c-SrTiO3:Sb (Pm-3m) with Sb_Ti on 6.25% of Ti sites, 1.0×10²¹ cm⁻³, neutral dopants arranged periodically, fixed undoped r2SCAN cell, without spin-orbit interaction
functional: r2SCAN
remark: the same calculation in HSE06 missed its lab check; forms that distort the whole host were lower
m*_opt (undoped host, rigid bands, same electron concentration): 0.737 mₑ
unscreened ħω_p (undoped host, rigid bands, same electron concentration): 1.40 eV

interstitial B at the coincidence interface of tetragonal WSi2(110) with Ti-terminated TiN(111), one solute atom per 0.71 nm², matched at 4:9 surface cells, rotated by 0.2°, TiN strained by 1.2% and 0.4%
functional: r2SCAN
remark: not checked against measurements; an idealized interface, with no sites tried inside the TiN
segregation energy at the most stable site, relative to an interstitial site in bulk WSi2 (negative = favourable): -2.19 eV